Pt_4/ML-MoTe2 (ML = monolayer), lowest-energy isomer identified, without surface reaction / rev-vdW-DF2 (remark: the same calculation in r2SCAN+rVV10 missed its lab check; the program warned about an electronic state) / per-atom atomisation energy of the adsorbed cluster into gas-phase atoms, leaving the clean slab 4.06 eV